Simulation summary

DFT-r2SCAN run on a-InGaZnO4 (cooling rate 270 K/ps), O atom (of a hydroxyl; neighbours Ga at 1.93 Å (which has 4 O), Ga at 2.05 Å (5 O), In at 2.57 Å (5 O); H at 0.982 Å; 0.98 Å from the defect) at interstitial H (charge +1; as a hydroxyl; nearest metals Ga at 2.3 Å, Ga at 2.5 Å, In at 3.2 Å, Ga at 3.4 Å and In at 3.5 Å) (remark: such values missed their lab check; a learned potential made the glass; includes a lasting rearrangement of the glass; the sign means little, as η is near 1) finished: ¹⁷O NMR quadrupolar coupling parameter C_Q = 5.51 MHz, EFG asymmetry parameter η = 0.93